At the r2SCAN+U level, Mn₃O₈ (#147) shows a site magnetic moment (max.) of 3.17 Bohr magnetons, a spontaneous magnetization of 0.40 T, an absolute value of the spin polarization at EF of 100 % and a FM stabilisation energy against the most favourable competing order of 6 meV per magnetic atom.
According to PBEsol, Ca₄Ag₄Al (#139) has a cell volume per atom of 25.5 Å^3/atom.
According to r2SCAN, LiFeSi₂O₆ (#15) has a formation enthalpy of -2.59 eV per atom.
At the r2SCAN level, Na₂Cu₂ZrS₄ (#12) shows a formation enthalpy of -1.23 eV per atom.
According to PET-OMat, in a cluster expansion on structures that the potential relaxed and DFT didn't, ErPdPt2 (P4/mmm) (pair: Pd Pt) has an order–disorder Tc (MLIP cluster expansion) of 141 K, a T for full site disorder (MLIP-based CE) of 144 K, a cluster-expansion antisite content at 1000 K based on a machine-learning force field of 66.7 % and a cluster-expansion ordering energy based on a machine-learned interatomic potential of 6 meV per atom.
At the rev-vdW-DF2 level, ZrI (#129) shows a formation enthalpy of -0.40 eV per atom.
According to r2SCAN, Ti₂OsIr₅B (#129) has a bulk modulus B of 313 GPa.
At the r2SCAN level, CsRbMgPb (#129) shows a mass density of 3.55 g/cc, a cohesive energy of 1.67 eV per atom and a N(EF) of 0.73 per eV per atom.
According to r2SCAN+rVV10, YRh(BO₃)₂ (#148) has a net magnetic moment μ of 0.00 μB per atom.
According to r2SCAN, Mn₂GeAs₃ (#9) has a formation enthalpy of -0.17 eV per atom.
According to r2SCAN+rVV10, Pb₅Bi₂O₈ (#1) has a computed band gap of 1.59 eV.
According to an independent-particle absorption spectrum with spin-orbit coupling (PBE, with HSE06's shift), demicheleite-(Cl) (BiSCl) (gap: HSE06, wavelength: 900, thickness: 500) has a computed absorption onset relative to the band gap with spin–orbit coupling of 0.35 eV, a variation of the optical absorption onset with polarisation (SOC included) of 0.10 eV, an absorption coefficient α at λ = 900 nm (SOC included) of 0.00 per μm, an upper limit of solar power conversion efficiency (PCE) for a 500 nm film with SOC included of 15.6 %, a SOC-included refractive index at a wavelength of 900 nm of 3.04 and a double refraction at a wavelength of 900 nm with spin-orbit effects included of 0.297.
According to r2SCAN, Zr₂MnFe₃ (#53) has a site magnetic moment (max.) of 2.87 Bohr magnetons, a spontaneous magnetization of 0.91 T, an absolute value of the spin polarization at EF of 14 % and a FM stabilisation energy against the most favourable competing order of 56 meV per magnetic atom.
According to PBE, CoCrO₃ (#155) has a site magnetic moment (max.) of 2.17 Bohr magnetons, a spontaneous magnetization of 0.00 T and a FM stabilisation energy against the most favourable competing order of -34 meV per magnetic atom.
At the r2SCAN level, Sc₂TiCrC₄ (#71) shows a site magnetic moment (max.) of 1.68 Bohr magnetons, a spontaneous magnetization of 0.00 T, an absolute value of the spin polarization at EF of 0.0 % and a FM stabilisation energy against the most favourable competing order of -43 meV per magnetic atom.
At the r2SCAN+U+rVV10 level, ZnFeInO₄ (#156) shows a net magnetic moment μ of 0.00 μB per atom.
At the r2SCAN+rVV10 with independent particles and HSE06's gap, at long wavelengths level, AgBiSeCl2 (Cmcm) (gap: HSE06, wavelength: 589, thickness: 500) shows a static refractive index in the independent-particle approximation of 2.60 and an independent-particle birefringence Δn in the long-wavelength limit of 0.186.
At the HSE06 level, LiCu₃SiS₄ (#215) shows a computed band gap of 2.15 eV.
At the r2SCAN+rVV10 level, CsSb (#19) shows a mass density of 4.57 g/cc, a decomposition energy (negative if stable) of -36 meV per atom and a cohesive energy of 2.41 eV per atom. Experimentally, it has a density of 4.58 g/cm³ (X-ray).
According to HSE06, TiVO₃ (#161) has an Eg (HSE06) of 1.25 eV.
At the PBE level, Sr₂BiI (#166) shows a formation enthalpy of -1.24 eV per atom.
According to r2SCAN+rVV10, Ag3Au5S4 (P-1) has a cell volume per atom of 21.4 Å^3/atom.
At the HSE06 level, Cs₃Sc₂Br₉ (#160) shows a computed Eg (direct) of 4.28 eV.
According to HSE06, Ac₂S₃ (#62) has a computed Eg (direct) of 1.94 eV.